| Crystal | Case | Method | Remark | Stable charge with the Fermi level at the VBM of amorphous InGaZn4O7 [e] |
|---|---|---|---|---|
| V_O–N complex near the a-HfO2/a-InGaZn4O7 interface | distance from interface 1 into the amorphous HfO2: 0.2 Å | TASK | one site in one model; shallow levels aren't counted; the passivant doesn't stay bonded at the defect; a nearby site is lower; a lower state of another sort isn't counted; includes a wider rearrangement of the stack; a more oxidized form may be more stable | 5 |